Calculated properties

## Sc$_{5}$Ni$_{2}$Te (No. 140)
r2SCAN results
states at the Fermi level per eV per atom of its element (Sc 3d): 0.67
states at the Fermi level per eV per atom of its element (Ni 3d): 0.21
states at the Fermi level per eV per atom of its element (Te 5s): 0.007
states at the Fermi level per eV per atom of its element (Te 5p): 0.029

## CrPdPt$_{2}$ (No. 123)
r2SCAN results
states at the Fermi level per eV per atom of its element (Cr 3d): 1.20
states at the Fermi level per eV per atom of its element (Pd 4d): 1.18
states at the Fermi level per eV per atom of its element (Pt 5d): 1.09

## Sr$_{3}$Au$_{11}$ (No. 71)
r2SCAN results
states at the Fermi level per eV per atom of its element (Sr 4d): 0.24
states at the Fermi level per eV per atom of its element (Au 5d): 0.058

## CaPt$_{2}$Al$_{2}$ (No. 129)
r2SCAN results
states at the Fermi level per eV per atom of its element (Ca 3d): 0.46
states at the Fermi level per eV per atom of its element (Pt 5d): 0.23
states at the Fermi level per eV per atom of its element (Al 3p): 0.53

## HfSiTe (No. 129)
r2SCAN+rVV10 results
states at the Fermi level per eV per atom of its element (Hf 5d): 0.35
states at the Fermi level per eV per atom of its element (Si 3p): 0.13
states at the Fermi level per eV per atom of its element (Te 5s): 0.007
states at the Fermi level per eV per atom of its element (Te 5p): 0.091

## La$_{2}$Ni$_{16}$Al (No. 160)
r2SCAN results
states at the Fermi level per eV per atom of its element (La 5d): 0.29
states at the Fermi level per eV per atom of its element (La 4f): 0.044
states at the Fermi level per eV per atom of its element (Ni 3d): 0.99
states at the Fermi level per eV per atom of its element (Al 3p): 0.22

## LaPd$_{2}$Zn$_{5}$ (No. 71)
r2SCAN results
states at the Fermi level per eV per atom of its element (La 5d): 0.93
states at the Fermi level per eV per atom of its element (La 4f): 0.11
states at the Fermi level per eV per atom of its element (Pd 4d): 0.15
states at the Fermi level per eV per atom of its element (Zn 3d): 0.007

## La2MgIn9 (P4/mmm)
r2SCAN results
states at the Fermi level per eV per atom of its element (La 5d): 0.57
states at the Fermi level per eV per atom of its element (La 4f): 0.15
states at the Fermi level per eV per atom of its element (In 5s): 0.11
states at the Fermi level per eV per atom of its element (In 5p): 0.34

## C (No. 194)
r2SCAN+rVV10 results
states at the Fermi level per eV per atom of its element (C 2p): 0.012

## Fe6RhSi (P4/mmm)
r2SCAN results
states at the Fermi level per eV per atom of its element (Fe 3d): 0.73
states at the Fermi level per eV per atom of its element (Rh 4d): 0.25
states at the Fermi level per eV per atom of its element (Si 3p): 0.26

## NiAu$_{3}$ (No. 123)
r2SCAN results
states at the Fermi level per eV per atom of its element (Ni 3d): 0.42
states at the Fermi level per eV per atom of its element (Au 5d): 0.036

## Ca5Ag2Ga (I4/mcm)
r2SCAN results
states at the Fermi level per eV per atom of its element (Ca 3d): 0.49
states at the Fermi level per eV per atom of its element (Ag 4d): 0.028
states at the Fermi level per eV per atom of its element (Ga 4s): 0.025
states at the Fermi level per eV per atom of its element (Ga 4p): 0.81